DFT results

cubic La2NiMnO6 (lanthanum nickel manganite) in Fm-3m, no. 225; r²SCAN; calculated smallest direct gap 2.19 eV
cubic cesium germanium bromide in Pm-3m, no. 221; r²SCAN; calculated smallest direct gap 0.71 eV
cubic SiF4 (silicon tetrafluoride) in I-43m, no. 217; r2SCAN+rVV10; calculated smallest direct gap 9.59 eV
ZB indium arsenide; r2SCAN+rVV10; calculated smallest direct gap 0.13 eV; vs measured: band gap 0.36 eV (zinc blende)